Calculated properties

Task: estimate the RPBE at r2SCAN's lattice result for Mn on Ga's site next to Si on Ga's site in wurtzite GaN (space group P63mc) (charge +1, Cs symmetry, local vibrational mode: the 2nd highest of 8) (remark: may lie within the host's longitudinal optical band).
Answer: vibrational frequency in the harmonic approximation 779 cm-1

Q: What does r2SCAN ΔSCF give for an O atom (of a hydroxyl; neighbours Zn at 1.99 Å (which has 4 O), Zn at 2.04 Å (4 O), Zn at 2.07 Å (5 O); H at 0.999 Å; 1.0 Å from the defect) at interstitial H (charge +1; as a hydroxyl; nearest metals Zn at 2.3 Å, Zn at 2.4 Å, Zn at 2.6 Å, Zn at 2.7 Å and Zn at 2.8 Å) in amorphous In-Zn-O with In:Zn = 1:5 (remark: a learned potential made the glass; includes a lasting rearrangement of the glass; without the cell's charged background, about 0.2 eV higher per unit of positive charge)?
A: The ΔE_B(O 1s) with respect to the pristine-film O average is 0.89 eV.

Q: What does r²SCAN give for an extra S atom in amorphous W2N (mean over cells) (remark: not checked against measurements; a site's energy may be too low, if the glass itself settled; a cell of the glass isn't fully settled; a most stable site has a host atom moved to another place, and a lower one may have been missed; the glass itself settled at a site, which makes this unsure; a learned potential made the glass)?
A: The zero-point correction to the solution energy at the most stable site (from triplet S2 gas) is 0.05 eV.

Q: What does optB88-vdW//rev-vdW-DF2 give for the surface reaction SiHCl₃_ad → SiCl₃_ad + H_ad on Si-terminated NbSi₂(101̄2) in the presence of 6.5 coadsorbed Br per nm² (A = 1.53 nm²) (remark: the same calculation in rev-vdW-DF2 missed its lab check on clean surfaces' barriers; the barrier may be too high, as the path starts above the reactants' lowest state; the surface itself rearranges; the layer rearranges into a higher form than its reference, and a lower one may exist)?
A: The transition-state level on the energy profile, with the gas-phase reactant as zero is 1.00 eV.

Task: estimate the RPBE ΔSCF on r2SCAN+rVV10 geometries result for a surface Cu atom (bonded to 8 Cu, and to P of the adsorbate; 0.1 Å above the adsorbate-free surface's top heavy atom) beside intact adsorbed PH3 on pristine copper (100) substrate (surface coverage 0.99 nm⁻²) (remark: its lab check passed, but had no case like this).
Answer: E_B(Cu 2p3/2) (E_F = 0, calibrated to one experimental line) 933.04 eV and Cu 2p3/2 BE shift from the substrate signal 0.23 eV

Task: estimate the r2SCAN+rVV10//rev-vdW-DF2 result for the reaction Hf(CH3)2Cp2(g) + 1/3 Si3H8(g) → HfSi(s) + 2 CpH(g) + 1/2 C2H4(g) + 1/3 H2(g) + CH4(g) (remark: this method missed its lab check, putting depositions too far uphill).
Answer: electronic energy of reaction 0.62 eV, reaction free energy ΔG(T = 200 °C, p_i = 1 bar for each gas) -0.89 eV, reaction free energy ΔG(T = 300 °C, p_i = 1 bar for each gas) -1.21 eV and reaction free energy ΔG(T = 400 °C, p_i = 1 bar for each gas) -1.52 eV

Task: estimate the DD-PBE0 result for hydrogen-occupied oxygen vacancy (one H) in a-In-Ga-Mg-O, metal atomic ratio In:Ga:Mg = 1:1:1 (mean across sites) (remark: a learned potential made the glass; not checked against measurements; leaves out levels buried in the valence band, so may be too shallow; some of its traps are shallow in r2SCAN, and may ionise in a larger cell).
Answer: ε_def − E_CBM (occupied Kohn-Sham level), q = -1 -2.16 eV

Q: What does r2SCAN on HSE06 geometries give for the Hf–H complex (Hf(Al)–Hᵢ) in sapphire (Al₂O₃) (charge -1, spin 1/2, about C1 symmetry, nucleus: Hf with 1 H at 1.76 Å and 6 O at 2.07 to 2.21 Å, part of the defect and with the most spin)?
A: The integrated spin magnetization in the atom's Voronoi volume is 0.574 electrons.